Computed values

crystal & case & theory & remark & energy to remove a neutral HfS$_4$ fragment to infinity without any relaxation [eV] \\
\hline
reconstructed bare monoclinic HfO$_2$(001), then sulfur-substituted (S for O, 8.5 per 100 Å²) & recoil ejection of HfS4 from the surface, whole-group outward normal kick of HfS$_4$ (shared ligands counted), surface bonds 2 Hf-O + 7 S-Hf, Hf depth 1.38 Å below the highest atom, 1.06 nm² cell at 0 K & r²SCAN+rVV10 on r²SCAN geometries & not checked against measurements & 21.37 \\